At the DFT-PBEsol level, hexagonal BaNbS3 [P63/mmc] shows a computed Eg of 0.00 eV.
At the DFT-r2SCAN level, monoclinic Sc6Sb5Te [C2/m] shows a magnetic moment per atom of 0.00 μ_B/atom.
According to DFT-r2SCAN, Ta4FeCu [P4/mcc] has an enthalpy of formation of 0.00 eV per atom.
According to DFT-r2SCAN, NiAs-type niobium monosulfide [P63/mmc] has a magnetic moment per atom of 0.00 μ_B/atom.
According to r²SCAN+rVV10, against HSE06's band edges, the point defect H_i in orthorhombic Ba3Al2P4 [Pnma] has a deepest defect level measured from the nearest band edge of 0.60 eV, a donor ionization energy of 0.60 eV, an acceptor charge transition level referenced to the VBM of 1.40 eV and a defect formation energy of interstitial hydrogen in the +1 charge state for EF at the top of the valence band of -0.05 eV.
At the DFT-r2SCAN level, a (111) slab of C15 lanthanum dialuminide shows a work function Φ of 2.67 eV.
At the DFT-r2SCAN level, Hf3SiO8 [P-43m] shows a surface oxygen vacancy formation energy of 5.53 eV.
At the DFT-r2SCAN level, a (210) slab of orthorhombic TiWSi [Pnma] shows a surface energy of 2.35 J m⁻².
At the r²SCAN+U level, a (010) slab of double perovskite Ca2NiWO6 shows an ionisation energy of 6.49 eV.
According to r²SCAN+rVV10, Nb2PdTe6 [P-31m] (remark: the magnetic order is undecided) has a magnetic moment per atom of 0.14 μ_B/atom.
At the DFT-HSE06 level, SrMg2Cu2 [C2/m] shows a computed Eg of 0.00 eV.
At the the study of adsorption in BEEF-vdW (on RPBE's structures) level, a (0001) slab of hexagonal Mo2Ga2C [P63/mmc] shows a BEEF-vdW error estimate for E_ads(H) of 0.10 eV.
According to DFT-r2SCAN, a (112) slab of tetragonal Er2FeGa8 [P4/mmm] has a surface energy of 1.16 J m⁻².
According to PET-OMat, by classical dynamics, tetragonal LaFeSi [P4/nmm] (element: Fe, temperature: 1200, vacancies: 2) (remark: an upper limit) has a log₁₀ Dtr of Fe (or upper bound) at 1200 K for a vacancy fraction of 2% on its sublattice (universal-potential MD) of -8.23 cm²/s.
At the r²SCAN+U level, NaCrSi2O6 [C2/c] shows a shear modulus of 80 GPa and a Young's modulus of elasticity of 200 GPa.
At the r²SCAN+rVV10 level, a (213) slab of tetragonal Cu4MnTe4 [I-42m] shows a surface energy of 0.51 J m⁻².